formula & space group & functional & result \\
\hline
Au6ZnIn & P4/mmm & r²SCAN & color coordinate L* 84; a* (CIELAB colour) 3; CIELAB b* (+ yellow, − blue) 8; CIELAB chroma C* 8 \\
MnSbSe4 & C2/m & r2SCAN+rVV10 & C46 -4.0 GPa \\
ScCsCl3 & P6_3/mmc, No. 194 & r2SCAN+rVV10 & T_lum (film thickness 10 nm) 97 %; energy width ΔE of the hyperbolic window 1.39 eV; absorptive part ε2 of the interband dielectric function averaged from 800 to 2500 nm 0.23 \\
Ir2CaP & I4_1/amd, No. 141 & r²SCAN & Drude plasma frequency 1.66 eV; rms Fermi velocity ⟨v_F²⟩^(1/2) 2.96 ×10⁵ m/s; ρ0λ product 55.3 ×10⁻¹⁶ Ω m²; min. plasma freq. 1.58 eV; max. plasma freq. 1.82 eV; ρλ product along the best axis 50.0 ×10⁻¹⁶ Ω m² \\